Computed values

According to r²SCAN, Mg2Pb2SeTe3 (P-4m2, #115) has a formation enthalpy of -0.69 eV/atom.